Simulation summary

- single-layer MoS$_{2}$ in which S has been replaced by Cl at a density of 2.9 per square nanometre, recoil ejection of Mo from the surface, kick along the outward normal to the Mo atom, which has 4 Mo-S and 2 Mo-Cl bonds to the surface and lies 1.90 Å below the highest atom, 1.40 nm² cell at 0 K, one trajectory after a recoil of 12.14 eV, the departing fragment being the kicked atoms with any ligands that hung on them, less any that have broken away: r²SCAN molecular dynamics m$_{sph}$ of the departing fragment at t = 140.9 fs 2.52 Bohr magnetons, m$_{sph}$ of the departing fragment at t = 174.57 fs 2.78 Bohr magnetons, m$_{sph}$ of the departing fragment at t = 211.35 fs 2.55 Bohr magnetons, m$_{sph}$ of the departing fragment at t = 307.38 fs 2.12 Bohr magnetons, m$_{sph}$ of the departing fragment at t = 369.62 fs 2.38 Bohr magnetons, m$_{sph}$ of the departing fragment at t = 407.02 fs 1.71 Bohr magnetons
- fluorinated monoclinic HfO$_{2}$(001) (7.6 bridging fluorine atoms per square nanometre), modified by replacement of O with 2 fluorine atoms, 0.9 per square nanometre, recoil ejection of HfF from the surface, outward normal recoil of the entire HfF group, E = 16.03 eV (3 Hf-O + 3 Hf-F bonds to the substrate, Hf depth 1.70 Å from the topmost atom), 1.06 nm² lateral cell, 0 K, 1 trajectory, ejected fragment = kicked atoms + ligands carried along − any that split off: r²SCAN molecular dynamics (remark: may be off, as the trajectory didn't conserve energy well) m$_{sph}$ of the departing fragment at t = 341.86 fs 0.00 Bohr magnetons, m$_{sph}$ of the departing fragment at t = 380.86 fs 0.00 Bohr magnetons
- rearranged form of amorphous SiO2 with OH, then modified (added HF: 0.7 per nm²), recoil ejection of Si(OH)2 from the surface, kick along the outward normal to the group Si(OH)2 as a whole, which has 2 Si-O bonds to the surface and whose Si lies 2.52 Å below the highest atom, 1.45 nm² cell at 0 K, one trajectory after a recoil of 16.64 eV, the departing fragment being the kicked atoms with any ligands that hung on them, less any that have broken away: r²SCAN molecular dynamics (remark: a learned potential made the glass) m$_{sph}$ of the departing fragment at t = 82.78 fs 0.00 Bohr magnetons, m$_{sph}$ of the departing fragment at t = 103.35 fs 0.01 Bohr magnetons, m$_{sph}$ of the departing fragment at t = 130.93 fs 0.00 Bohr magnetons, m$_{sph}$ of the departing fragment at t = 162.43 fs 0.00 Bohr magnetons
- ZrO$_{2}$($\bar{1}$11) (monoclinic), bare then modified, O ⟶ 2 F at 3.0 nm⁻², recoil ejection of Zr from the surface, kick along the outward normal to the Zr atom, which has 4 Zr-O and 3 Zr-F bonds to the surface and lies 1.76 Å below the highest atom, 1.33 nm² cell at 0 K, one trajectory after a recoil of 20.15 eV, the departing fragment being the kicked atoms with any ligands that hung on them, less any that have broken away: r²SCAN molecular dynamics m$_{sph}$ of the departing fragment at t = 8.31 fs 0.00 Bohr magnetons, m$_{sph}$ of the departing fragment at t = 17.41 fs 0.00 Bohr magnetons, m$_{sph}$ of the departing fragment at t = 25.9 fs 0.00 Bohr magnetons, m$_{sph}$ of the departing fragment at t = 37.77 fs 0.00 Bohr magnetons, m$_{sph}$ of the departing fragment at t = 54.16 fs 0.00 Bohr magnetons, m$_{sph}$ of the departing fragment at t = 77.91 fs 0.00 Bohr magnetons
- surface obtained by adding 6.1 H atoms per nm² to bare Cu(111), recoil ejection of Cu from the surface, kick along the outward normal to the Cu atom, which has 9 Cu-Cu and 2 Cu-H bonds to the surface and lies 0.94 Å below the highest atom, 0.66 nm² cell at 0 K, one trajectory after a recoil of 5.279 eV, the departing fragment being the kicked atoms with any ligands that hung on them, less any that have broken away: r²SCAN molecular dynamics m$_{sph}$ of the departing fragment at t = 134.28 fs 0.00 Bohr magnetons, m$_{sph}$ of the departing fragment at t = 181.59 fs 0.00 Bohr magnetons